DFT results

r²SCAN gives Ti substituting for Si at the Σ11 (113)[1-10] symmetric tilt grain boundary in fluorite NiSi2 (substituting on the most open Si site, one solute atom per 0.72 nm²) (remark: not checked against measurements; the solute relaxes over 1 Å off that site) a segregation energy relative to a substitutional site in bulk NiSi$_{2}$ (negative = favorable segregation) of -0.16 eV.